Computed values

- zirconium trihydride (ZrH3) [Pm-3n, no. 223]: r2SCAN calculated band gap 0.0 eV
- Pd3Cs2Si3 [C2, no. 5]: r²SCAN+rVV10 calculated band gap 0.0 eV